First-principles data

diamond cubic Si [Fd-3m], Se on Si's site, charge +1, spin 1/2, about Td symmetry, nucleus: Se with 4 Si at 2.51 to 2.54 Å, part of the defect, 2.51 Å from the atom with the most spin; DD-PBE0 on HSE06 geometries; net spin on the atom (in its Voronoi cell) 0.033 electrons